First-principles data

The (110) surface of zinc-blende gallium phosphide (5.8 Å slab) was studied in HSE06@PBE, where its E<sub>vac</sub> − E<sub>VBM</sub> equals 5.81 eV. When it is measured, the ionisation energy is 5.98 eV (single crystal, (110) face, 1x1 surface).
A N-on-O substitution (N<sub>O</sub>) (site 2 of 2) in monoclinic Li<sub>2</sub>MnO<sub>3</sub> (on 1 of 18 sublattice sites) was studied in r2SCAN+rVV10 (remark: doubtful: it includes the strain energy of another functional's geometry), where its substitution energy equals 4.68 eV.
Within optB88-vdW, a free-standing 2D crystal of SnP<sub>2</sub>S<sub>6</sub> [R3] (1 monolayer) is found to have an electron affinity χ of 4.92 eV.
Within PBE0@PBE, the (11-20) surface of MgPbSSe [R3m] (4.0 Å slab) is found to have an electron affinity χ of 2.28 eV.